First-principles data

[optB88-vdW//rev-vdW-DF2] N2* → 2 N* on F-precovered Mo(110) (10.7 F/nm²), 1.12 nm² cell (remark: the same calculation in rev-vdW-DF2 missed its lab check on clean surfaces' barriers; the layer rearranges into a higher form than its reference, and a lower one may exist; the layer has a lower arrangement that the search missed): activation barrier relative to the adsorbed reactant = 0.77 eV, reverse reaction barrier with respect to separately adsorbed products = 2.77 eV
[r2SCAN+rVV10//rev-vdW-DF2] reaction COOH* → CO* + OH* on Si-terminated IrSi(011) (axes b < a < c) (remark: the same calculation in rev-vdW-DF2 missed its lab check; the saddle is mainly another motion than the bond's breaking): activation barrier relative to the adsorbed reactant = 1.14 eV
[r2SCAN+rVV10//rev-vdW-DF2] the reaction SiH3SiH* → SiH3* + SiH* on Si-terminated CoSi2(111) (remark: the same calculation in rev-vdW-DF2 missed its lab check; an earlier saddle may be higher): activation barrier relative to the adsorbed reactant = 0.26 eV
[rev-vdW-DF2] the reaction HCHO* → CH2* + O* on Al-terminated Al3Ta(110) (remark: this method missed its lab check): activation barrier relative to the adsorbed reactant = 0.25 eV, TS energy vs. gas-phase reactant = -1.37 eV
[RPBE//rev-vdW-DF2] formation of CH3CCHCCH2* and O* from adsorbed CH3CCHC(CH2)O on (010)-oriented ScSi with Sc/Si surface termination (Miller indices for c < a < b): activation barrier relative to the adsorbed reactant = 1.14 eV
[RPBE//rev-vdW-DF2] the reaction AlH(CH3)F* → AlHF* + CH3* on Al/Ir-terminated IrAl(110) (remark: a bond is so stretched that an adsorbate may be little more than its pieces): activation barrier relative to the adsorbed reactant = 1.08 eV
[RPBE//rev-vdW-DF2] CH3* → CH2* + H* on Ru(0001): activation barrier relative to the adsorbed reactant = 0.48 eV
[r2SCAN+rVV10//rev-vdW-DF2] bond-breaking step RhCl(PF3)2* → Rh(PF3)2* + chlorine adatom on rhodium (111) with a preadsorbed NH density of 5.7 nm⁻², 1.57 nm² cell (remark: the same calculation in rev-vdW-DF2 missed its lab check on clean surfaces' barriers; the slab's lower magnetic state isn't used): activation barrier relative to the adsorbed reactant = 0.42 eV, TS energy vs. gas-phase reactant = -3.05 eV, E_TS(covered) − E_TS(clean), both relative to the gas phase = 0.61 eV
[rev-vdW-DF2] loss of one H atom from adsorbed CH3C(C)CH2 to the Al/Co-terminated CoAl(110) surface, leaving CH3C(C)CH* and H* (remark: this method missed its lab check): activation barrier relative to the adsorbed reactant = 0.80 eV
[rev-vdW-DF2] loss of one H atom from adsorbed CH3NH2 to the Hf/N-terminated HfN(100) surface, leaving CH2NH2* and H* (remark: this method missed its lab check; the program warned about an electronic state): activation barrier relative to the adsorbed reactant = 1.42 eV, TS energy vs. gas-phase reactant = 0.21 eV
[optB88-vdW//rev-vdW-DF2] the reaction SiCl2SiCl3* → SiCl3* + SiCl2* on Si-terminated TaSi2(10-12) (remark: the same calculation in rev-vdW-DF2 missed its lab check): activation barrier relative to the adsorbed reactant = 0.61 eV
[r2SCAN+rVV10//rev-vdW-DF2] reaction Ti(N(CH3)2)2* → Ti(N(CH3)2)* + N(CH3)2* on Si/Ti-terminated C54-TiSi2(131) (axes a < b < c) (remark: the same calculation in rev-vdW-DF2 missed its lab check): activation barrier relative to the adsorbed reactant = 1.93 eV
[RPBE//rev-vdW-DF2] the reaction AlCl3I* → AlCl2I* + Cl* on Al-terminated γ-TiAl(110) (remark: only an estimate, as no saddle converged): activation barrier relative to the adsorbed reactant = 0.76 eV
[rev-vdW-DF2] elementary step COH* + * → OH* + C* on Ir(111) (remark: this method missed its lab check): activation barrier relative to the adsorbed reactant = 1.71 eV
[rev-vdW-DF2] the reaction Al(C2H5)2F* → Al(C2H5)2* + F* on Al-terminated Al3Ti(110) (remark: this method missed its lab check): activation barrier relative to the adsorbed reactant = 0.52 eV, TS energy vs. gas-phase reactant = -0.87 eV
[rev-vdW-DF2] CH3CO* → CH3C* + O* on Cu(111) (remark: this method missed its lab check): activation barrier relative to the adsorbed reactant = 1.68 eV
[r2SCAN+rVV10//rev-vdW-DF2] CHC* → CH* + C* on Si-terminated PtSi(011) (b < a < c setting) (remark: the same calculation in rev-vdW-DF2 missed its lab check; the surface itself rearranges; only an estimate, as no saddle converged): activation barrier relative to the adsorbed reactant = 2.70 eV
[optB88-vdW//rev-vdW-DF2] reaction Mo(PF3)6* → Mo(PF3)5* + PF3* on Si-terminated tetragonal MoSi2(112) precovered with 15.7 Si per nm², 1.65 nm² cell (remark: the same calculation in rev-vdW-DF2 missed its lab check on clean surfaces' barriers; the surface itself rearranges; the layer rearranges into a lower form than its reference; the search may have missed a lower arrangement of the layer; the layer is metastable): activation barrier relative to the adsorbed reactant = 0.89 eV, reverse reaction barrier with respect to separately adsorbed products = 1.69 eV, TS energy vs. gas-phase reactant = -0.63 eV
[optB88-vdW//rev-vdW-DF2] Al(CH3)ClF* → Al(CH3)F* + Cl* on the Al-terminated RuAl(100) surface (remark: the same calculation in rev-vdW-DF2 missed its lab check): activation barrier relative to the adsorbed reactant = 0.56 eV, TS energy vs. gas-phase reactant = -1.81 eV
[r2SCAN+rVV10//rev-vdW-DF2] SiF2CH3* ⟶ SiFCH3* + F* at the Ni-terminated (100) facet of δ-phase Ni2Si (lattice constants b < a < c) (remark: the same calculation in rev-vdW-DF2 missed its lab check): activation barrier relative to the adsorbed reactant = 1.04 eV
[rev-vdW-DF2] the reaction cyclo[CH(SiH3)CHCHCHCH]* → cyclo[CH(SiH2)CHCHCHCH]* + H* on Co/Si-terminated CoSi(100) (remark: this method missed its lab check; the barrier may be too low, as DFT didn't follow the whole path; it probably has a faster way to split): activation barrier relative to the adsorbed reactant = 0.15 eV, TS energy vs. gas-phase reactant = -1.96 eV
[optB88-vdW//rev-vdW-DF2] MoF3* → MoF2* + F* on the Si-terminated Mo5Si3(110) surface (remark: the same calculation in rev-vdW-DF2 missed its lab check): activation barrier relative to the adsorbed reactant = 0.19 eV
[RPBE//rev-vdW-DF2] dissociation of adsorbed C2H4 into 2 adsorbed CH2 on W(110): activation barrier relative to the adsorbed reactant = 0.84 eV, TS energy vs. gas-phase reactant = -0.21 eV
[r2SCAN+rVV10//rev-vdW-DF2] reaction Ni(acac)* → Ni* + acac* on Ni/Si-terminated NiSi(111), acac: acetylacetonate (remark: the same calculation in rev-vdW-DF2 missed its lab check; the barrier may be far too high, as the path may not begin at the reactant's lowest pose): activation barrier relative to the adsorbed reactant = 0.95 eV